Computed values

When the reaction Si-H* + SiMe3(OMe) → Si-SiMe3* + MeOH (ligand exchange on a hydrogen-ended surface) on Si(100)-(2×1):H, one H per surface dimer atom (surface supercell of 1.18 nm²) is calculated with RPBE//r²SCAN+rVV10 (remark: not checked against measurements), the activation barrier (from the adsorbed state) is 2.21 eV, the transition-state energy (relative to the separated reactants) is 2.51 eV, the reverse barrier (from the adsorbed products) is 1.30 eV and the overall barrier (largest rise from any state to a later one, desorption included) is 2.51 eV.

We ran r²SCAN+rVV10 on the etch step (*O)2SiF2 + COF2(g) → (*O)SiF3 + *OCOF (COF2 breaking the Si-O back bond) on amorphous SiO2 with 4.1 F per nm² (at the Si that starts bonded to F at 1.56, F at 1.58, O at 1.60 and O at 1.61 Å, whose 1.61 Å bond breaks, 1.45 nm² cell) (remark: this method missed its lab check on barriers; one patch of a glass that a learned potential made; one site of one small amorphous model; the surface is metastable, as it has a lower form) and found that its activation barrier (from the adsorbed state) is 1.69 eV, its transition-state energy (relative to the separated reactants) is 1.32 eV, its reverse barrier is 1.54 eV and its overall barrier (largest rise from any state to a later one) is 1.69 eV.